{"compound": "Cu2O, doped with 10^19 cm⁻³ K, grown at 450 °C with anion share 0.5", "method": "VASP (PBEsol)", "decimal logarithm of the hole number density per cubic centimetre": 19.37, "acceptor ionisation energy [eV]": 0.145}
{"compound": "MgCuAs(100) surface", "space_group": "F-43m", "method": "r2SCAN", "γ_surf [J/m^2]": 0.87}
{"compound": "NaAg2TaSe4", "space_group": "I-42m", "method": "r²SCAN+rVV10", "magnetic moment per atom [μB/atom]": 0.00}
{"compound": "Sr3SnS", "space_group": "R-3c", "method": "r2SCAN", "E_f [eV/atom]": -1.34}
{"compound": "α-Sr3(PO4)2", "method": "r²SCAN+rVV10", "calculated bandgap energy [eV]": 6.48}
{"compound": "Cs2CdBr6", "space_group": "P2/m", "method": "r²SCAN+rVV10", "ΔE vs. competing phases [meV atom⁻¹]": 31}
{"compound": "GaAs with 10^18 zinc dopant atoms per cubic centimetre, synthesized at 800 °C with the anion share set to 0.15", "method": "Our DFT code (r²SCAN)", "remark": "an upper limit", "log10 of the compensating charge concentration in cm⁻³": 12}
{"compound": "Rb3K5Nb8N16", "space_group": "P-1", "method": "r2SCAN", "calculated direct gap E_g^dir [eV]": 2.47}
{"compound": "Sm2Pd2Pb(201) surface", "space_group": "P4/mbm", "method": "RPBE", "nitrogen adsorption energy calculated with the RPBE functional [eV]": 0.16}
{"compound": "beta-HgCrO4(112) surface", "method": "band alignment in G0W0 (on r²SCAN's bands)", "G₀W₀ ionization energy (IE) of the lowest-energy facet [eV]": 7.52, "G0W0 electron affinity [eV]": 4.61}
{"compound": "SrThSb", "space_group": "I4/mmm", "method": "r²SCAN+rVV10", "E_f [eV/atom]": -0.64}
{"compound": "B2 ScCu(211) surface", "space_group": "Pm-3m", "method": "r2SCAN", "work function φ [eV]": 3.40}
{"compound": "Hf2SiO6", "space_group": "I41/a", "method": "r2SCAN", "E_f [eV/atom]": -3.48}
{"compound": "Ti2Pt2In", "space_group": "P4/mbm", "method": "r2SCAN", "theoretical density [g cm⁻³]": 11.67, "ΔE vs. competing phases [meV atom⁻¹]": 14, "cohesion energy [eV/atom]": 5.48, "DOS(E_F) [per eV per atom]": 0.64}
{"compound": "3C-SiC, doped with 10^16.5 cm⁻³ Ga, grown at 2200 °C with anion share 1", "method": "Our DFT code (r²SCAN)", "remark": "in holes, at the solubility limit", "log₁₀(doping limit/cm⁻³)": 20.05}
{"compound": "CsPtSn4", "space_group": "I4/mcm", "method": "PBE", "E_f [eV/atom]": -0.32}
{"compound": "PaON", "space_group": "P4/nmm", "method": "r2SCAN", "theoretical density [g cm⁻³]": 10.96, "cohesion energy [eV/atom]": 7.69}
{"compound": "ScHf2S6(0001) surface", "space_group": "R-3m", "method": "r2SCAN", "γ_surf [J/m^2]": 0.04}
{"compound": "LiAgI2", "space_group": "I41/amd", "method": "r²SCAN+rVV10", "E_f [eV/atom]": -0.80}
{"compound": "Cu3Au on Cu(111) at a strain of −1%, a temperature of 150 °C and a pressure of 100 Pa", "method": "Our DFT code (PBE)", "remark": "counted from water less hydrogen", "ΔE_O [eV]": 1.50}
{"compound": "Sm2O3", "space_group": "Cmc21", "method": "r2SCAN", "theoretical density [g cm⁻³]": 7.69, "ΔE vs. competing phases [meV atom⁻¹]": 33, "experimental value": "Sm2O3 (phase not stated): density = 7.43 g/cm³ (288 K, pycnometry)"}
{"compound": "Ba4Pd9Ag4H2", "space_group": "R-3m", "system": "no spin", "method": "r2SCAN", "volume per atom [Å³/atom]": 20.3}
{"compound": "Y2Pd2Cd", "space_group": "P4/mbm", "method": "r2SCAN", "volume per atom [Å³/atom]": 21.9}
{"compound": "Al10Ga26N36 containing carbon as an impurity", "method": "VASP (HSE06 on PBE+U geometries)", "defect level above the VBM [eV]": 1.162, "classical barrier for hole capture [eV]": 0.276, "decimal logarithm of the coefficient of hole capture [cm³/s]": -7.57, "E_PL [eV]": 2.24}